Calculated properties

ωB97M-V//ωB97X-D3(BJ) predicts that the exchange reaction SiH$_{2}$I$_{2}$(g) + BBr$_{3}$(g) → SiHBrI$_{2}$(g) + BHBr$_{2}$(g) (remark: not checked against measurements) has a Δ$_{r}$H(298 K) of -22.4 kJ mol⁻¹, a reaction Gibbs free energy (T = 100 °C, p = 1 bar) of -27.1 kJ mol⁻¹, a reaction Gibbs free energy (T = 200 °C, p = 1 bar) of -28.0 kJ mol⁻¹, a reaction Gibbs free energy (T = 300 °C, p = 1 bar) of -28.9 kJ mol⁻¹ and a reaction Gibbs free energy (T = 400 °C, p = 1 bar) of -29.7 kJ mol⁻¹.
binary-encounter-Bethe (BEB) theory on G0W0 levels//ωB97X-D3(BJ) gives gaseous NH2 (name: amino radical) (remark: not checked against measurements) an electron energy at the ionization cross section maximum of 82 eV.
DFT (r2SCAN) predicts that an O atom (bonded to 1 In and 2 Ga; 2.76 Å from the defect) at an O vacancy (charge 0; the missing O was bonded to 3 Ga; nearest metals Ga at 1.5 Å, Ga at 1.6 Å, Ga at 2.3 Å, In at 3.5 Å and Ga at 3.7 Å) in In-Ga-O in the amorphous phase (In:Ga at. ratio 1:5) (remark: not checked against measurements; a learned potential made the glass; with the core hole its sign may differ) has an initial-state O 1s core-level binding energy shift relative to the O average in the defect-free film of 0.04 eV and an initial-state O 1s core-level binding energy shift relative to the same atom in the defect-free structure of -0.21 eV.
RPBE//rev-vdW-DF2 predicts that the reaction N2O* → NO* + N* on Mo(110) precovered with 1.7 C6H6 per nm² (1.75 nm² cell) (remark: not checked against measurements; an adsorbed state may be short-lived; it may split as it lands) has a Δ$_{r}$E for separately adsorbed species of -2.10 eV.
r2SCAN+rVV10//rev-vdW-DF2 gives the reaction hfac* + O* → CF3C(O)CC(CF3)O* + OH* on Rh(100) (hfac: hexafluoroacetylacetonate) (remark: not checked against measurements) a Δ$_{r}$E for separately adsorbed species of -0.35 eV.
hybrid DFT (HSE06) predicts that Ti on Si's site next to interstitial N in 4H-SiC (space group P63mc) (4H polytype, charge +2, spin 1/2, on the quasi-cubic site of Si, about Cs symmetry, nucleus: Si with 4 C at 1.84 to 1.90 Å, 2.69 Å from the atom with the most spin, mean of 2 alike) has a local spin population from Voronoi analysis of 0.060 electrons, a s-projected spin magnetization within the atom's PAW sphere of 0.007 electrons, a l = 1 component of the spin population in the atom's PAW sphere of 0.039 electrons and a d-projected spin magnetization within the atom's PAW sphere of 0.008 electrons.
hybrid DFT (HSE06) gives an interstitial hydrogen atom neighboring a gallium monovacancy in GaAs (gallium(III) arsenide) (N↑ − N↓ equivalent to 2 μB at q = 0 and 1 μB at q = -1) (remark: the spin is unsure) a ΔQ in the one-dimensional configuration coordinate diagram (0/-1) of 3.13 amu^½ Å and a maximum ionic displacement between the 0 and -1 charge states of 0.22 Å.
r2SCAN+rVV10//rev-vdW-DF2 gives SiH$_{2}$I$_{2}$* → SiH$_{2}$I* + I* on F-precovered, Si-terminated Mo$_{3}$Si(110) (14.8 F/nm²) (lateral cell area: 1.35 nm²) (remark: the same calculation in rev-vdW-DF2 missed its lab check on clean surfaces' barriers; the layer has a lower arrangement that the search missed; the surface itself rearranges; counts from the reactant's rearranged layer; the top may be too high, as its layer is in a higher form than the reactant's; may include a further rebuilding of the surface; only an estimate, as no saddle converged; it binds differently on the clean surface) a change in apparent activation energy relative to the clean surface, both measured from the gas phase of 3.62 eV.
harmonic transition-state theory on RPBE//rev-vdW-DF2 gives the hydrogenation of hfac* by H$_{2}$O* to hfacH* and OH* on Ir(100) (Hhfac: hexafluoroacetylacetone (enol), hfac: hexafluoroacetylacetonate) a log10 of the site-normalized backward rate constant in s⁻¹ at unit coverages, 300 °C of 9.4.
LAK with a full core hole on r2SCAN geometries predicts that a random O atom in In-Zn-O in the amorphous phase (In:Zn at. ratio 5:1) (undefected) (remark: such values missed their lab check; a learned potential made the glass) has an O K-edge absorption onset averaged over the 16 sites bonded to 3 In and 1 Zn (0.25 Mb threshold, 1 eV broadening, calibrated to the measured ZnO peak) of 531.58 eV, an arithmetic mean of the oxygen K-edge onsets of the 18 sites whose bonding environment is 4 In (defined at 0.25 Mb, 1 eV spectral broadening, energy axis calibrated with the measured ZnO peak) of 531.55 eV, a centroid of the O K-edge X-ray absorption spectrum between 528 and 548 eV, broadened by 1 eV, aligned to the experimental peak of ZnO and averaged over 56 sites of 538.25 eV, a centroid energy E$_{c}$ of the O K-edge X-ray absorption spectrum (integration window 528–548 eV, 1 eV broadening, measured ZnO peak as energy calibrant, smallest value for 56 sites) of 537.76 eV, an O K-edge absorption centroid (528–548 eV, 1 eV broadening, calibrated to the measured ZnO peak, maximum over 56 sites) of 538.81 eV and a 1σ spread of the O K-edge absorption centroid over 56 sites of 0.25 eV.
r2SCAN with HSE06 band edges gives a vanadium-on-silicon substitution in orthorhombic Si$_{2}$CN$_{4}$ (silicon carbodiimide nitride) (space group Aea2) (remark: such peaks were too low in GaN; this method missed its lab check on levels) a luminescence band maximum for radiative capture of a hole by the defect with charge -1 of 2.30 eV.
DFT (r2SCAN) gives a Ga atom (neighbours O at 1.82, 1.84, 1.88 and 2.00 Å; nearest metal Ga at 3.01 Å; 4.82 Å from the defect) at an O vacancy (charge +1; the missing O was bonded to 1 In and 2 Ga; nearest metals Ga at 1.8 Å, In at 2.0 Å, Ga at 2.2 Å, Zn at 3.0 Å and In at 3.2 Å) in amorphous In-Ga-Zn-O (In:Ga:Zn = 2:3:1) (remark: a learned potential made the glass; this form is never the stable one in HSE06) a s-projected atomic spin population (PAW sphere) of 0.003 electrons, a p contribution to the atom's net spin in its projector augmented-wave (PAW) sphere of 0.003 electrons and a d spin density integrated over the atom's PAW sphere of 0.001 electrons.